Mg2ZnO3 [P-6m2], +2% biaxial strain in the (0001) plane, other dimensions held; r2SCAN meta-GGA; mean distance to the nearest neighbour: 2.047 Å; shortest distance from Mg to its first shell of neighbours: 2.047 Å; longest distance from Mg to its first shell of neighbours: 2.126 Å
Mg3Zn2Se2Te3 [R3m], +3% biaxial strain in the (10-10) plane, other dimensions held; DFT (PBEsol); mean distance to the nearest neighbour: 2.633 Å; shortest distance from Mg to its first shell of neighbours: 2.631 Å; longest distance from Mg to its first shell of neighbours: 2.867 Å
Sc2InAlN4 [Pm], +2% uniaxial strain along [010], other dimensions held; r2SCAN meta-GGA; mean distance to the nearest neighbour: 2.013 Å; shortest distance from N to its first shell of neighbours: 1.890 Å; longest distance from N to its first shell of neighbours: 2.222 Å
lithium copper aluminum sulfide LiCuAl2S4 [I-4, tetragonal], lattice fixed to that of LiCuAl2Se4; r2SCAN meta-GGA; mean distance to the nearest neighbour: 2.388 Å; mean distance from the S site to its 4 nearest neighbours: 2.442 Å
CdO [P3221], on the lattice of HgO; rev-vdW-DF2; mean distance to the nearest neighbour: 2.317 Å; mean distance from the Cd site to its 2 nearest neighbours: 2.317 Å
CdPb3S3Se [R3m, rhombohedral], lattice fixed to that of CdHg3S3Se; r2SCAN meta-GGA; mean distance to the nearest neighbour: 2.601 Å; mean distance from the Pb site to its 4 nearest neighbours: 2.700 Å
Ta2WNb [F-43m], on the lattice of Ta2WMo; r2SCAN meta-GGA; mean distance to the nearest neighbour: 2.792 Å; mean distance from the Nb site to its 8 nearest neighbours: 2.792 Å
Mg2Si [Fm-3m], +2.4% uniaxial strain along [001], other dimensions held; HSE06 hybrid DFT; mean distance to the nearest neighbour: 2.766 Å; shortest distance from Mg to its first shell of neighbours: 2.766 Å; longest distance from Mg to its first shell of neighbours: 2.766 Å